First-principles data

TiAl3 (Pmmm) by rev-vdW-DF2 => volume 16 Å³ per atom
Ag2HgGeTe4 (I-42m, #121) by N12 => volume 32 Å³ per atom